* wurtzite SiC, initial structure: wurtzite: WC relative total energy (P3m1 phase taken as zero) 3.35 meV/atom